DFT results

AgCu2PtO4 [Pnnm] by r2SCAN meta-GGA => heat of formation -0.58 eV per atom
SrSiAs2 [I-42d] by HSE06+D3 => volume per atom 23.9 Å³/atom
Cs3Sc7Zr3S15 [Cm] by r2SCAN meta-GGA => heat of formation -2.02 eV per atom
HoTe3 [P21] by r²SCAN+D4 => heat of formation -0.93 eV per atom
Hf4Zr12C15 [Im-3m] by r2SCAN meta-GGA => heat of formation -1.01 eV per atom
GeOF2 [Pnma], (100) surface by r²SCAN+rVV10 => surface energy γ 0.12 J m⁻²
Zr2MoO6 [P-1] by r²SCAN+U => volume per atom 11.4 Å³/atom
Sn5Te6 [R-3m] by r²SCAN+rVV10 => modulus of rigidity (G) 12 GPa, Young's modulus 34 GPa
HfZrSe2S2 [P3m1] by r²SCAN+rVV10 => heat of formation -1.68 eV per atom
AcScS3 [Pnma], (001)-oriented surface by r²SCAN+rVV10 => surface energy γ 0.92 J m⁻²
BiPtO [P4/nmm] by r²SCAN+rVV10 => D_calc 12.96 g cm⁻³, E_hull (compound itself excluded from the hull) 273 meV/atom, atomisation energy per atom 4.37 eV per atom, N(E_F) 0.39 per eV per atom
KHf3TiN5 [R3m] by r2SCAN meta-GGA => heat of formation -1.70 eV per atom
BaInI2F [P4/nmm] by optB86b-vdW => volume per atom 32.8 Å³/atom
LuHf2ZrN5 [Cmc2_1] by r2SCAN meta-GGA => electronic part of the relative permittivity at the r²SCAN level 9.49
Ba4CaYW4N12 [Cmmm], (010)-oriented surface by r2SCAN meta-GGA => vacuum work function 1.13 eV
TaMnRu2 [Fm-3m], (100)-oriented surface by r2SCAN meta-GGA => surface energy γ 2.93 J m⁻²
Zr3Ta2Sn3 [P63/mcm] by r2SCAN meta-GGA => E_hull (compound itself excluded from the hull) 41 meV/atom, N(E_F) 0.64 per eV per atom
Cs3CaSn2Br9 [P-3c1] by HSE06 with spin-orbit coupling => theoretical E_g 2.61 eV
NaSr4SiS4 [P-42m] by r2SCAN meta-GGA => D_calc 3.25 g cm⁻³, E_hull (compound itself excluded from the hull) 42 meV/atom, atomisation energy per atom 4.41 eV per atom
ordered Mg0.5Zn0.5O [P2/m], (11-1)-oriented surface by r2SCAN meta-GGA (remark: perhaps lowered by a distortion) => surface energy γ 0.76 J m⁻²
In14N9 [I-4m2] by r²SCAN+rVV10 => weighted surface energy of the Wulff shape 0.94 J m⁻², Wulff area ratio A_{hkl}/A_total for the dominant form 54 %, equilibrium morphology flatness 2.2, elongation of the equilibrium morphology 1, equilibrium morphology sphericity 0.79, formation energy of a 5 nm nanoparticle 0.081 eV per atom
ordered Zn2BeSn1.25Si1.75N6 [P1] by HSE06 hybrid DFT => theoretical E_g 3.52 eV
MgBAsO5 [P21/c], (100) surface by r2SCAN meta-GGA => surface energy γ 1.07 J m⁻²
ordered Mg0.5Zn1.5NbIr [I-42d], (110)-oriented surface by r2SCAN meta-GGA => surface energy γ 1.97 J m⁻²